Computed values

AuPbSeF in P4/nmm, on the lattice of AgPbSeF / optB88-vdW / calculated band gap: 0.61 eV
tetragonal magnesium cadmium sulfide (MgCdS2) in P4/mmm, tetragonal, using the MgCdSe2 cell parameters / v2-sregTM / calculated band gap: 0.66 eV
tetragonal Li2InICl2 in I-42m, tetragonal / AM05 (remark: doubtful: it includes the strain energy of another functional's geometry) / formation enthalpy: -1.26 eV/atom
monoclinic scandium gold silicide (Sc3Au2Si4) in C2/m, monoclinic / SevenNet-l3i5 (machine-learned potential) (remark: without LO-TO splitting) / maximum zone-center phonon frequency (no LO-TO splitting): 403 1/cm
SrCa2In2As4 in P1, P1 order / r2SCAN (remark: doubtful: it includes the strain energy of another functional's geometry) / ΔE vs. C2/m order: -1.078 meV/atom
cubic intermetallic YCrNi4 in F-43m, cubic / r2SCAN+rVV10 (remark: doubtful: it includes the strain energy of another functional's geometry) / formation enthalpy: -0.20 eV/atom
trigonal SbB3N2P2 in P3m1, trigonal / MACE-MPA-0 (machine-learned potential) (remark: doubtful: it relaxed to a cell whose proportions differ from the given one's by over 8%) / G_VRH: 25.41 GPa / Young's modulus (Voigt–Reuss–Hill average): 68.46 GPa / elastic stiffness constant C11: 178.8 GPa / elastic stiffness constant C12: 71.85 GPa / elastic stiffness constant C13: 30.42 GPa / elastic stiffness constant C33: 95.89 GPa
monoclinic CrPTe3 in C2/m, monoclinic / rev-vdW-DF2 / electronic DOS in a window of about ±0.2 eV centered on the Fermi energy: 0.364 states/eV per atom / spin polarization near the Fermi level: -3.21 % / largest atomic spin magnetic moment: 2.810 μ_B
Li2ZnSi in F-43m / PET-OMAD-S (machine-learned potential) / bulk modulus B0: 59 GPa
orthorhombic La4HF3Cl8 in Imm2, orthorhombic / HSE06+D3 / distance from hydrogen to the furthest atom in its first coordination sphere: 2.387 Å
triclinic Li2ScGaSe2Te2 in P1, triclinic / PBEsol / density: 4.256 g/cm³ / average nearest-neighbor distance ⟨dNN⟩: 2.515 Å / cell length a: 6.990 Å / lattice parameter b: 6.992 Å / unit-cell edge length c: 8.822 Å / Sc-site bond length averaged over the 4 nearest neighbours: 2.719 Å
rhombohedral Rb2CaSe2O8 in R-3m, rhombohedral, -2.25% (0001) biaxial strain / DSH / calculated band gap: 8.63 eV
monoclinic sodium gold gallium fluoride (Na2AuGaF6) in C2/m, monoclinic / M05-2X / calculated smallest valence-to-conduction band gap at the same k-point: 8.383 eV
Ba2UPbO6 in Fm-3m / TASK / calculated smallest valence-to-conduction band gap at the same k-point: 1.313 eV
trigonal TaTi2SiC4 in P3m1, trigonal, -1.5% (10-10) biaxial strain / r2SCAN / atomic volume: 12.5 Å³/atom
monoclinic YScAlIn3Te6 in C2, monoclinic, C2 chemical order, 53% hetero-pairs / HSE06 (remark: doubtful: the gap is so narrow that the bands may be crossed or inverted) / calculated band gap: 0.10 eV